Computed values

WC predicts that Pb_Sb (6-fold site) in a sheet of Bi2Sb2S3Te3 (1/4 substitution) (remark: doubtful) has a vacuum work function of 6.04 eV. PBEsol gives the (010) monoclinic SnGeSi surface (Cm, monoclinic) (H-passivated thin film, t = 4.2 Å) an ionization potential (IP) of 4.95 eV. r2SCAN+D3(BJ) gives the (001) surface of stishovite (SiO2) (P42/mnm) (4.0 Å film) an ionization potential (IP) of 7.25 eV. Experiment gives SiO2 (amorphous) an ionisation energy of 9.4 eV. PBEsol gives neutral Vac_Si (5-fold site) in tetragonal SrAuSi3 (I4mm, tetragonal) (25-atom cell, μ_i = μ_i(pure element)) (remark: doubtful: it includes the strain energy of another functional's geometry) a formation energy of 1.55 eV.